Simulation summary

Crystal	Symmetry	System	Method	Remark	Result
InGeI₃	Cmcm	-	MACE-MPA-0 (machine-learned potential)	-	bulk modulus 19 GPa
Hg₂Mg₂S₃Te	P4mm	-	LDA	-	density of states within about 0.4 eV of the Fermi level 0.152 states/eV per atom
MoFeRh14	P4/mmm	neutral Fe-on-Rh antisite (site 4 of 5), 32-atom cell, from the pure elements	optPBE-vdW	doubtful: it includes the strain energy of another functional's geometry	formation energy 0.10 eV
WCu₄Al₃(110)	P4/mmm	9.7 Å film	PET-OMat-S (machine-learned potential)	-	surface energy 1.46 J/m²
Ag₂In₂STeSe₂	C2	-	HSE06	-	density 5.515 g/cm³; mean distance to the nearest neighbour 2.577 Å; lattice constant a 13.36 Å; lattice constant b 6.188 Å; lattice constant c 6.210 Å; β of the conventional cell 116.5 °
CaScSe₂	-	film with its surfaces parallel to the (100) planes, about 8 Å thick ({110} on the underlying cubic axes)	TASK	-	density of states within about 0.2 eV of the Fermi level 0.339 states/eV per atom
UPS(100)	P4/nmm	14.8 Å film	HSE06	doubtful: it includes the strain energy of another functional's geometry	surface energy 1.04 J/m²
MgHN	Ama2	C substituting for N, 1 in 16	HSE06	doubtful	theoretical widest gap near the Fermi level 1.994 eV